PBEsol gives SrTaH7 (P21/m) (remark: doubtful) an electron band mass of 2.29 mₑ.

r²SCAN gives Cs2Li2HfS4 (C222) an electron band mass of 0.94 mₑ.

rVV10 predicts that γ-TeO2 (P212121) (+2% uniaxial strain along [001]) has an electron band mass of 0.61 mₑ.

rSCAN gives C22H8NiO6S12 (P21/c) (remark: doubtful: the result may have an error that comes from the set-up or the analysis) an electron band mass of 2.13 mₑ.

r²SCAN predicts that Bi3InS2Te4 (R3m) has an electron band mass of 0.23 mₑ.

r²SCAN predicts that Sr2La2NiW2O12 (R-3m) has an electron band mass of 1.99 mₑ.

PBEsol+D3 gives C9H5N (P-1) an electron band mass of 1.42 mₑ.

HISS gives cubic hafnium(IV) nitride (+2.4% [111] uniaxial strain, lateral dimensions fixed) an electron band mass of 0.39 mₑ.